At the LDA on r2SCAN+rVV10 geometries level, (001)-oriented polar orthorhombic ZrO2 (space group Pca2_1) between short-circuited titanium-terminated TiN(111) electrodes (8 cation planes thick, rock-salt TiN strained to fit the film, abrupt single-domain model, polarization counted from cubic fluorite, polarized from bottom to top, with one O moved from the film's outermost layer into the electrode at the bottom interface, one per 80 Å², neutral cell) (remark: the same calculation in r2SCAN+rVV10 missed its lab check; an electrode reconstructed; the defect may be spread over several sites) shows an energy to remove that O from the film and insert it into the electrode of 0.46 eV.
At the LDA on r2SCAN+rVV10 geometries level, a shorted capacitor of polar (Pca21) HfO2 (001) between O-ended RuO2(100) electrodes (8 cation planes thick, rutile RuO2 strained to fit the film, abrupt single-domain model, polarization counted from cubic fluorite, polarized from bottom to top, with one O moved from the film's outermost layer into the electrode at the bottom interface, one per 79 Å², neutral cell) (remark: the same calculation in r2SCAN+rVV10 missed its lab check; an electrode reconstructed) shows an energy to remove that O from the film and insert it into the electrode of 3.81 eV.
According to r2SCAN+rVV10, a shorted capacitor of polar (Pca21) Hf0.5Zr0.5O2 (001) between Hf-ended HfN(111) electrodes (8 cation planes thick, ordered alloy, rock-salt HfN strained to fit the film, abrupt single-domain model, polarization counted from cubic fluorite, polarized from bottom to top, with one O moved from the film's outermost layer into the electrode at the bottom interface, one per 79 Å², neutral cell) (remark: this method missed its lab check; the electrode is strained by up to 5.3%; the film became distorted at an interface) has an energy to remove that O from the film and insert it into the electrode of 6.79 eV.
At the r2SCAN+rVV10 level, a shorted metal-ferroelectric-metal structure of Pca2_1 ZrO2(001) with Al(110) as top and bottom electrodes (8 cation planes thick, fcc Al strained to fit the film, abrupt single-domain model, polarization counted from cubic fluorite, polarized from bottom to top, with one O moved from the film's outermost layer into the electrode at the top interface, one per 80 Å², neutral cell) (remark: this method missed its lab check; the electrode is strained by up to 6.5%; an electrode reconstructed) shows an energy to remove that O from the film and insert it into the electrode of 0.30 eV.